Calculated properties

crystal	case	method	result
one F atom filling a single Ti vacancy 0.4 Å beneath the Si/Ti-terminated (210) facet of TiSi	axes b < c < a, F relaxes off the site	rev-vdW-DF2	z(F) − z(top atoms of clean surface) 0.75 Å; off-center displacement of F 2.29 Å; r(F–nearest Si) 1.76 Å; r(F–nearest Ti) 2.16 Å; QTAIM charge of F -0.86 e; maximum host-atom displacement 0.23 Å
F in place of one Al atom 4.9 Å below the Al/Sc-terminated Al3Sc(111) surface	F relaxes off the site	rev-vdW-DF2	z(F) − z(top atoms of clean surface) -3.88 Å; off-center displacement of F 1.26 Å; r(F–nearest Al) 1.90 Å; r(F–nearest Sc) 2.24 Å; QTAIM charge of F -0.97 e; maximum host-atom displacement 0.21 Å